Formula, Space group, Case, Functional, Remark, Result
NiSi, Pnma, silicon-on-nickel-site plus nickel monovacancy pair, RPBE + transition-state theory with r²SCAN vibrations, the same calculation in r2SCAN missed its lab check on diffusion in compounds; a lower path may exist, log10 of the defect diffusion coefficient along the c axis in cm²/s at 300 °C -19.0
NiAl, Pm3̄m, Ni–Al vacancy pair, PBEsol + transition-state theory with r²SCAN vibrations, the same calculation in r2SCAN missed its lab check on diffusion in compounds; its lowest form is 2 × Ni vacancy plus Ni on Al's site; a lower path may exist, "log10 D_d (D_d in cm²/s, diffusivity of the defect itself, T = 300 °C) -15.4"
Ni adatom on Al/Ni-terminated D513 Ni2Al3(11-20), -, bulk-truncated surface, r²SCAN + transition-state theory with r²SCAN vibrations, this method missed its lab check on pure metals' adatoms; uses lower magnetic states in which it wasn't relaxed; this ideal face wouldn't be stable in equilibrium, "log10 D_defect (cm²/s) at 300 °C, ⊥ [001] -23.0; log10(δD_s / cm³ s⁻¹) at 100 °C across [001], stoichiometric crystal -46.6; log10(δD_s / cm³ s⁻¹) at 300 °C across [001], stoichiometric crystal -33.6; log10(δD_s / cm³ s⁻¹) at 400 °C across [001], stoichiometric crystal -30.0"
single Au adatom on the Al-terminated P21/m AuAl(001) surface, -, "ideal surface cut, minimum-energy termination, setting with β = 92°", r²SCAN + transition-state theory with r²SCAN vibrations, this method missed its lab check on pure metals' adatoms; its lowest form is Al vacancy plus Al adatom plus Au adatom; a lower path may exist; this ideal face wouldn't be stable in equilibrium, "log10 of the single-defect diffusivity in the [010] direction in cm² s⁻¹ at 300 °C -7.4; decimal logarithm of the thickness-weighted surface mass diffusivity δD in cm³/s at 100 °C, [010] direction, in the stoichiometric crystal -21.7; decimal logarithm of the thickness-weighted surface mass diffusivity δD in cm³/s at 300 °C, [010] direction, in the stoichiometric crystal -17.6; decimal logarithm of the thickness-weighted surface mass diffusivity δD in cm³/s at 400 °C, [010] direction, in the stoichiometric crystal -16.4"